an unsupported 8-cation-layer (110) slab cleaved from ferroelectric o-HfO₂ (Pca21) (polar axis c, with 4 H2O taken up on each face per 36 Å² cell) was studied in one-shot HSE06 on r²SCAN+rVV10 orbitals and geometries (remark: this method missed its lab check; some molecules are loosely bound and turn easily; sensitive to the arrangement of H; the k-mesh can miss a band edge), where its ionisation energy (from the bulk band edge, mean of both faces) equals 7.51 eV.
Within HSE06 on r²SCAN+rVV10 geometries, a free-standing (110) film of 6 cation layers cut from tetragonal (P42/nmc) ZrO2 (indexed on a 3.6 × 3.6 × 5.2 Å cell, with 2 HF taken up on each face per 26 Å² cell) (remark: this method missed its lab check; sensitive to the arrangement of H; the k-mesh can miss a band edge) is found to have an ionisation energy (from the bulk band edge, mean of both faces) of 8.34 eV.